DFT results

DFT (r2SCAN) run on Au3TaS3Te (space group R3m) finished: lowest optical phonon at the zone centre (negative if imaginary) = 16.71 cm⁻¹
DFT (PBEsol) run on HfZrN2O (space group No. 107), at 12 GPa finished: lowest optical phonon at the zone centre (negative if imaginary) = 100.6 cm⁻¹
hybrid DFT (HSE06) run on β-MgAgSb finished: lowest optical phonon at the zone centre (negative if imaginary) = 46.23 cm⁻¹
hybrid DFT (HSE06) run on PbSnSSe (space group No. 8) finished: lowest optical phonon at the zone centre (negative if imaginary) = 35.77 cm⁻¹